{"compound": "clean RuAl(110) slab", "system": "surface Ru atom (bonded to 6 Al and 4 Ru, and to Cl of the adsorbate; 0.1 Å above the adsorbate-free surface's top heavy atom; one of 2 alike) beside reacted AlMe2Cl (split into C2H6Al (on Ru) and Cl (on Al and Ru)), coverage 1.00 × 10¹⁴ cm⁻²", "method": "PBEsol ΔSCF on r²SCAN+rVV10 geometries", "remark": "its lab check passed, but had no case like this; other products may be lower", "XPS chemical shift of Ru 3d5/2 from the substrate component [eV]": -0.04}